Calculations on an O atom (bonded to 4 In; 3.42 Å from the defect) at an O vacancy with one H 2.6 Å away (charge -1; as H on metal; the missing O was bonded to 3 In; the metals nearest to the vacant site are In at 1.9 Å, In at 2.2 Å, In at 2.3 Å, In at 2.9 Å and Zn at 3.2 Å) in amorphous indium gallium zinc oxide with an atomic ratio of In:Ga:Zn = 10:1:1 with DFT (r2SCAN) (remark: such values missed their lab check; a learned potential made the glass; it may ionize in a larger cell; metals trap two of the electrons, and in HSE06 such forms are almost never as stable as charge +1) yield a ¹⁷O quadrupole coupling constant (C_Q) of 2.70 MHz and a quadrupole asymmetry parameter η of 0.84.